compound  case  theory  lattice constant a [Å]  lattice constant c [Å]  density [g/cm³]  mean distance to the nearest neighbour [Å]  shortest distance from Te to its first shell of neighbours [Å]  longest distance from Te to its first shell of neighbours [Å]  experimental value
wurtzite BeTe  -0.75% isotropic strain within the (11-20) plane  r²SCAN  3.970  6.541  5.054  2.437  2.437  2.446  unstrained BeTe (F-43m): density 5.09 g/cm³